Simulation summary

an extra Ru atom in amorphous Hf2Si2O5N2, charge +1, mean over cells by r2SCAN meta-GGA (remark: not checked against measurements; a learned potential made the glass; a lower path may be missing; an electronic state is unsure) => barrier to migrate 10 Å from its lowest site 2.32 eV
gas-phase dissociative ionization e⁻ + Nb(O)HEt2 → Nb(O)Et2 + H⁺ + 2 e⁻ by B2GP-PLYP-D3(BJ)//ωB97X-D3(BJ) (remark: not checked against measurements) => thermochemical threshold energy at 0 K 16.60 eV
bare (100) surface of TiN, ordered monolayer of the alcohol C10H5F17O (R-OH → RO* + ½ H2, R = 1H,1H,2H,2H-perfluorodecyl), 3.2 molecules per nm², 2 per cell by r²SCAN+rVV10 on rev-vdW-DF2 geometries (remark: not checked against measurements) => reaction energy per molecule (from the uncoated surface and the gas, negative if favourable) -2.32 eV, work function of the uncoated surface 2.79 eV
Si2 Zr1 (space group #63), self-supporting film (orientation (110), thickness 1.19 nm), 20 atomic layers, both faces Si-terminated and cut 0.37 Å above the next Si layer, 300 K, current along [001] by r2SCAN meta-GGA (remark: not checked against measurements) => ballistic conductance per width 3.94 G₀/nm, ballistic conductance per cross-sectional area 0.256 ×10¹⁵ S/m², ratio to the bulk's ballistic conductance per area 0.683, ratio to the bulk's conductivity (at the same constant relaxation time) 0.378
Si(100)-(2×1), with one F on each dimer atom, Zr atom (bonded to 4 Cl, and to 2 F of the surface) of intact adsorbed ZrCl4, coverage 0.85 per nm² by PBEsol ΔSCF on r²SCAN+rVV10 geometries (remark: its lab check passed, but had no case like this; its calibration, in a metal, may not carry over; at best metastable, as a reacted form is lower; less sure, as electrons probably drifted into a level that the hole pulls down; less sure for a transition metal in a compound) => core-level Zr 3d5/2 binding energy (from the vacuum level of the adsorbate-free surface, calibrated to one measured line) 187.92 eV
Ni(PF₃)₃(ads) → Ni(PF₃)₂(ads) + PF₃(ads) on Ni₂Al₃(101̄1) with Al termination by harmonic transition-state theory on rev-vdW-DF2 (remark: this method missed its lab check on barriers; an adsorbate has partly split; no saddle was found on the path) => log10 of the backward rate constant in s⁻¹ (300 °C, per site at unit coverages) -4.8
amorphous InGaZnO₄ surface with an OH density of 6.9 nm⁻², reaction O-SiCl3* + H2O → O-SiCl2(OH)* + HCl (co-reactant's ligand exchange; following O-H* + SiCl4 → O-SiCl3* + HCl; the grafted Si is bonded to one O of the surface), 1.16 nm² cell by rev-vdW-DF2//r²SCAN+rVV10 (remark: not checked against measurements; one patch of a glass that a learned potential made) => adsorption energy before reaction (negative if bound) -0.76 eV, reaction energy (from the separated reactants to the separated products) -0.23 eV, reaction energy (from the separated reactants to the separated products, at the best site found) -0.44 eV, reaction energy (from the separated reactants to the adsorbed products, before desorption) -0.51 eV, desorption energy of the gaseous product 0.28 eV
antipolar Pbca phase of HfO₂ with Ba substituted on 6.25% of the cation sites and 3.12% of the O sites vacant for charge compensation, clamped to the polar phase's (111) plane at 0% biaxial strain, in its own lowest orientation, one quasi-random Hf30Ba2O62 cell by r²SCAN+rVV10 (remark: not checked against measurements) => shortest edge of the pseudocubic cell 4.991 Å, middle edge of the pseudocubic cell 5.115 Å, longest edge of the pseudocubic cell 5.276 Å
Ru(0001), with a full layer of H in fcc hollows, C atom (in a molecule with no bond to the surface; bonded to 3 C and Ru; one of 2 alike) of intact adsorbed Ru(EtCp)2, coverage 0.99 per nm² by r²SCAN ΔSCF on r²SCAN+rVV10 geometries (remark: not checked against measurements; the hole is probably overscreened in this small cell) => core-level C 1s binding-energy shift (relative to C bonded to 3 C and Ru in gaseous Ru(EtCp)2, after adding the adsorbate-free surface's work function) -0.75 eV, final-state (screening) part of the C 1s shift (relative to C bonded to 3 C and Ru in gaseous Ru(EtCp)2, after adding the adsorbate-free surface's work function) -1.12 eV
amorphous indium gallium zinc oxide with an atomic ratio of In:Ga:Zn = 5:1:3, O atom (neighbours Zn at 1.93 Å (which has 3 O), Zn at 2.05 Å (5 O), Ga at 2.06 Å (5 O), In at 2.19 Å (5 O); 2.49 Å from the defect) at an O vacancy holding one H (charge +1; as H on metal; the missing O was bonded to 1 In, 1 Ga and 1 Zn; nearest metals Ga at 1.7 Å, Zn at 1.8 Å, In at 2.3 Å, Zn at 3.4 Å and In at 3.5 Å) by r2SCAN meta-GGA (remark: such values missed their lab check; a learned potential made the glass) => quadrupole coupling C_Q of ¹⁷O 2.42 MHz, field-gradient asymmetry η 0.46
a-InGaO (In:Ga = 3:1), Ga atom (bonded to 4 O; 3.73 Å from the defect) at an O vacancy holding two H (charge 0; as two H on metals; the missing O was bonded to 2 In and 2 Ga; nearest metals Ga at 1.8 Å, In at 2.3 Å, Ga at 2.5 Å, In at 2.6 Å and Ga at 3.5 Å) by HSE06 on r²SCAN geometries (remark: such values missed their lab check; a learned potential made the glass) => quadrupole coupling C_Q of ⁷¹Ga -11.3 MHz
a-InZnO (In:Zn = 1:5), In atom (bonded to 5 O; to 6 O without the defect; 3.78 Å from the defect) at interstitial H (charge -1; as a hydroxyl; nearest metals Zn at 2.3 Å, Zn at 2.3 Å, Zn at 2.6 Å, In at 2.6 Å and In at 2.6 Å) by LAK on r²SCAN geometries (remark: such values missed their lab check, which had only other elements; a learned potential made the glass; metals trap two of the electrons, and in HSE06 such forms are almost never as stable as charge +1) => quadrupole coupling C_Q of ¹¹⁵In 250 MHz
Si-Si cleavage by OH⁻(aq) in SiGe modeled as the Si(OH)₃-Si(SiH₃)(GeH₃)₂ cluster, 3 further explicit waters, etchant at 1 mol/L, associative path by ωB97M-V/SMD//B3LYP-D4 (remark: this method missed its lab check; in ωB97M-V/SMD it lies below a neighboring minimum, so is no barrier from that side) => Gibbs energy of the second transition state relative to the separated reactants (Si-Si breaks, 25 °C) 1.8 kJ/mol
Si dangling bond backed by two Si and one Ge near the SiO₂/Si₀.₇₅Ge₀.₂₅(110) interface, with the Si₀.₇₅Ge₀.₂₅ strained to Si, 0.8 Å into the Si0.75Ge0.25 from interface 2, total charge 0, reaction: Si• + HF → Si-F + H by HSE06 hybrid DFT (remark: one path at one site in one model; the released atom ends up bonded, not free; not checked against measurements) => energy of the initial state relative to the neutral dangling bond alone and HF in the gas 0.11 eV, energy of the transition state relative to the neutral dangling bond alone and HF in the gas 1.51 eV, energy of the final state relative to the neutral dangling bond alone and HF in the gas 0.27 eV
single indium adatom on the clean (100) surface of germanium with a p(2×2) buckled-dimer reconstruction by r²SCAN+rVV10 (remark: this method missed its lab check on barriers; may depend on the cell and k-mesh) => hopping diffusion barrier in the easiest direction 0.191 eV, hopping diffusion barrier in the second easiest direction 0.241 eV
SiH₃CH₃* dissociation to CH₃* and SiH₃* on Si-precovered, Si-terminated NiSi₂(111) (15.6 added atoms/nm²), 1.15 nm² cell by r²SCAN+rVV10//rev-vdW-DF2 (remark: the same calculation in rev-vdW-DF2 missed its lab check on clean surfaces' barriers) => activation barrier from the adsorbed reactant 1.86 eV, energy of the transition state relative to the gas-phase reactant 1.62 eV
outward diffusion of P at the Ni/Si-terminated NiSi(111) surface, axes b < a < c, 1.3 P atoms/nm², from its most stable site 2.15 to 4.3 Å deep to that up to 2.15 Å deep by BEEF-vdW on rescaled rev-vdW-DF2 geometries (remark: not checked against measurements; metastable, as a structure with a displaced host atom lies over 1 eV lower; the saddle leads to a state with a displaced host atom; not the effective barrier, as the route passes a lower minimum that would trap the atom) => energy of the saddle point relative to the starting site (without zero-point energy) 0.01 eV
a-InZnO (In:Zn = 1:2), O atom (bonded to 2 In and 2 Zn; 3.86 Å from the defect) at interstitial H (charge +1; as a hydroxyl; nearest metals Zn at 2.4 Å, Zn at 2.4 Å, Zn at 2.5 Å, Zn at 2.6 Å and In at 2.6 Å) by r2SCAN meta-GGA (remark: such values missed their lab check; a learned potential made the glass) => quadrupole coupling C_Q of ¹⁷O 2.40 MHz, field-gradient asymmetry η 0.15
fluorinated (1̄11) surface of monoclinic HfO₂ with 18.3 F atoms per nm², reaction Hf* + 4 F* + 2 C2H6(g) → Hf vacancy + HfF2(C2H5)2(g) + 2 HF(g) at a top Hf atom (originally bonded to 6 F; already out on the surface, 6.3 Å from its lattice site), in a rebuilt form of the surface, 1.31 nm² cell by rev-vdW-DF2//r²SCAN+rVV10 (remark: r2SCAN+rVV10 missed its lab check on which materials etch; the surface has many rebuilt forms, and lower ones may exist; the surface is metastable, as it has a lower form) => overall reaction energy per atom removed 6.73 eV
reactant-side complex (gas-phase ligand exchange, Ta(C₂H₅)(CH₃)₃Cl + Zn(C₂H₅)₂ → Ta(C₂H₅)₂(CH₃)₃ + Zn(C₂H₅)Cl), singlet by PW6B95-D3(BJ)//ωB97X-D3(BJ) (remark: not checked against measurements) => enthalpy at 298 K relative to the separated reactants -24.8 kJ/mol
reaction SiH4* + Cl* → SiH3* + HCl* on Ru/Si-terminated CsCl-type RuSi(110) precovered with 7.2 Cl per nm², 0.97 nm² cell by harmonic transition-state theory on optB88-vdW//rev-vdW-DF2 (remark: the same calculation in rev-vdW-DF2 missed its lab check on clean surfaces' barriers; the surface itself rearranges; the layer rearranges into a higher form than its reference, and a lower one may exist) => log10 of the forward rate constant in s⁻¹ (200 °C, per site at unit coverages) 4.6, log10 of the forward rate constant in s⁻¹ (300 °C, per site at unit coverages) 6.1, log10 of the forward rate constant in s⁻¹ (400 °C, per site at unit coverages) 7.2
perovskite SrZrO3 with 2 K for Sr and 1 O vacancy in 8 formula units, lowest arrangement found, stress-free, space group Pm, pseudocubic axes a ≤ b ≤ c by DFT (PBEsol) (remark: the same calculation in PBEsol on the r2SCAN+rVV10 structure missed its lab check) => optical permittivity along a 4.53, optical permittivity along b 4.59, optical permittivity along c 4.49
diamond(100)-(2×1), with one H on each dimer atom, after replacing 1.0 H per nm² by Cl, 1.01 nm² cell by r²SCAN+rVV10 => mean Bader charge (added Cl bonded to 1 C) -0.33 e, mean Cl-C bond length (added Cl bonded to 1 C) 1.821 Å
wurtzite AlN (space group P63mc), Ti on Al's site next to Zr on Al's site, charge +1, spin 1/2, about Cs symmetry, nucleus: Al with 4 N at 1.87 to 1.90 Å, 3.16 Å from the atom with the most spin, mean of 2 alike by r²SCAN on HSE06 geometries => quadrupole coupling eQVzz/h of ²⁷Al 2.07 MHz, net spin on the atom (in its Voronoi cell) 0.003 electrons